Calculated properties

formula, symmetry, system, functional, remark, A_iso(²⁹Si) [MHz], anisotropic ²⁹Si hyperfine constant b (A∥ = a + 2b) [MHz]
4H-silicon carbide, "P63mc, no. 186", "arsenic-vacancy pair (As(Si)–V(C)), 4H polytype, charge +2, spin 1/2, on the hexagonal site of C and the hexagonal site of Si, about C3v symmetry, nucleus: Si with 4 C at 1.87 to 1.90 Å, 3.15 Å from the atom with the most spin, mean of 3 alike", PBEsol on HSE06 geometries, the isotropic part lacks core polarization, -10.4, -1.97
silicon (Si), -, "boron interstitial defect, charge 0, spin 1/2, about Cs symmetry, nucleus: Si with 4 Si at 2.32 to 2.38 Å, 4.58 Å from the atom with the most spin", PBEsol on HSE06 geometries, "this charge is never the stable one; rough, as it's sensitive to the k-mesh; the isotropic part lacks core polarization", -2.03, -2.89
beta-Si3N4, P63/m, "Al on Si's site, charge 0, spin 1/2, about Cs symmetry, nucleus: Si with 4 N at 1.69 to 1.76 Å, 3.45 Å from the atom with the most spin, mean of 2 alike", PBEsol on HSE06 geometries, the isotropic part lacks core polarization, 4.11, -0.28